We ran vdW-DF2 on tetragonal HfInN2 (P4/nmm) and found that its DOS near E_F (about ±0.4 eV) is 0.199 states/eV per atom.